| Compound | Space group | Functional | Spin–orbit lowering of the HSE06 gap E_g [eV] |
|---|---|---|---|
| BiGa15N16 | #156 | HSE06 with spin-orbit coupling | 0.02 |